r2SCAN+rVV10 predicts that initially bare GaAs(110), after adsorbing 4.4 O per nm² (1.35 nm² cell) (remark: a rebuilt layer, which a real surface needn't reach; from a provisional projection) has a baseline mean ICOHP per surviving Ga–As back bond, prior to modification, surface Ga that goes on to bond 1 added O of -4.89 eV and a ⟨ICOHP⟩ of intact Ga–As backbonds, after modification, surface Ga with 1 added O of -4.97 eV.